{"compound": "CdHgS2", "space_group": "P3m1", "system": "under uniaxial strain of +1% in the [0001] direction", "method": "DFT (PBEsol)", "lowest optical phonon frequency at Γ (imaginary shown as negative) [cm⁻¹]": 33.26}
{"compound": "LaPt2Zn", "space_group": "P6_3/mmc", "method": "MACE-MPA-0 (machine-learned potential)", "lowest optical phonon frequency at Γ (imaginary shown as negative) [cm⁻¹]": 27.03}